Calculated properties

formula, space group, functional, remark, highest Γ-point phonon frequency [cm-1]
Cd3BeSeTe3, P3m1, PBEsol, without LO-TO splitting, 455